r2SCAN, intrinsic part, bands filled at 300 K gives NbPd6In in P4/mmm a spin Hall conductivity σ_SH from the r2SCAN meta-GGA of 80 ħ/e S/cm.